Q: What does PBEsol give for As7Ca4Sn in Cm (remark: doubtful)?
A: The formation energy referenced to the Cmcm phases of CaSn2 and CaAs2 is -2.507 meV/atom.